InAl<sub>2</sub>As<sub>2</sub>Bi (space group P3m1, no. 156) by PET-OMAD-S (machine-learned potential) → K<sub>0</sub> 52 GPa
Zr<sub>2</sub>HfSiO<sub>8</sub> (space group Cmm2, no. 35) by MACE-MPA-0 (machine-learned potential) → K<sub>0</sub> 205 GPa
WNiAl2 (space group Fm-3m) by MACE-MPA-0 (machine-learned potential) → K<sub>0</sub> 185 GPa
MnTe (space group Cmc2<sub>1</sub>, no. 36) by MACE-MPA-0+D3(BJ) (machine-learned potential) (remark: doubtful) → K<sub>0</sub> 31 GPa [experimental value: MnTe (P63/mmc): bulk modulus = 54 GPa]
PNbS<sub>4</sub> (space group I-4, no. 82) by MACE-MPA-0 (machine-learned potential) → K<sub>0</sub> 7 GPa
TiNiCuCd (space group P4mm) by MACE-MPA-0 (machine-learned potential) → K<sub>0</sub> 103 GPa
CsCl-type RhIn (space group Pm-3m, no. 221) by PBEsol → K<sub>0</sub> 175 GPa
Sn2GeSiO8 (space group Pmmm) by BLYP → K<sub>0</sub> 156 GPa
Rb<sub>2</sub>TaCl<sub>6</sub> (space group Fm-3m, no. 225) by PET-OMat-S (machine-learned potential) → K<sub>0</sub> 12 GPa
NaCsGeCl6 (space group F-43m) by PET-MAD-S 1.6 (machine-learned potential) → K<sub>0</sub> 18 GPa
ScInO<sub>3</sub> (space group R-3, no. 148) by MACE-MPA-0 (machine-learned potential) → K<sub>0</sub> 121 GPa
Ga<sub>4</sub>As<sub>3</sub>Sb (space group Amm2, no. 38) by PBEsol → K<sub>0</sub> 64 GPa
NbAl5 (space group R-3c) by PET-OMat-S (machine-learned potential) → K<sub>0</sub> 105 GPa
In<sub>2</sub>SeS (space group R3m, no. 160) by PET-OMat-S+D3(BJ) (machine-learned potential) → K<sub>0</sub> 29 GPa
SrHf<sub>5</sub> (space group P2/m, no. 10) by PET-OMAD-S (machine-learned potential) → K<sub>0</sub> 64 GPa
rock-salt ZrS (space group Fm-3m) by PET-OMAD-S (machine-learned potential) → K<sub>0</sub> 135 GPa
BP (space group R-3m) by PBEsol → K<sub>0</sub> 163 GPa [experimental value: BP (diamond-like, F-43m): bulk modulus = 174 GPa]
TaZrTi<sub>2</sub>O<sub>8</sub> (space group Cmm2, no. 35) by SevenNet-0 (machine-learned potential) → K<sub>0</sub> 196 GPa
Sn<sub>13</sub>Si<sub>3</sub> (space group P3m1, no. 156) by GFN1-xTB (tight binding) → K<sub>0</sub> 63 GPa
Bi2Pd (space group I4/mmm) by PBE+D3(BJ) → K<sub>0</sub> 71 GPa
fcc Au by r2SCAN → K<sub>0</sub> 155 GPa [experimental value: bulk modulus = 171 GPa (isothermal)]
YScPb (space group I4/mmm, no. 139) by PBE → K<sub>0</sub> 60 GPa
HfTiSnSiO<sub>8</sub> (space group Pmmm, no. 47) by MACE-MPA-0 (machine-learned potential) → K<sub>0</sub> 211 GPa
Cd<sub>3</sub>Mg<sub>3</sub>SSe<sub>5</sub> (space group P3m1, no. 156) by PBE → K<sub>0</sub> 46 GPa
GeMoCSn (space group Pmm2, no. 25) by PET-OMat-S (machine-learned potential) → K<sub>0</sub> 90 GPa
Al<sub>3</sub>As<sub>2</sub>Sb (space group P3m1, no. 156) by LDA → K<sub>0</sub> 67 GPa
WS<sub>3</sub> (space group Pm-3m, no. 221) by AM05 → K<sub>0</sub> 103 GPa
Ag<sub>3</sub>CuCl<sub>2</sub>Br<sub>2</sub> (space group R-3m, no. 166) by LDA → K<sub>0</sub> 75 GPa
rhombohedral WS<sub>2</sub> by GFN1-xTB (tight binding) (remark: doubtful: it relaxed to a cell whose proportions differ from the given one's by over 8%) → K<sub>0</sub> 62 GPa [experimental value: WS2 (P63/mmc): bulk modulus = 61 GPa]
Nb2HfN3 (space group C2/m) by PET-MAD-S 1.6 (machine-learned potential) → K<sub>0</sub> 248 GPa
Tl<sub>3</sub>NbS<sub>2</sub>Se<sub>2</sub> (space group Fmm2, no. 42) by PET-MAD-S 1.6 (machine-learned potential) → K<sub>0</sub> 23 GPa
CdZnSe<sub>2</sub> (space group R3m, no. 160) by r2SCAN → K<sub>0</sub> 57 GPa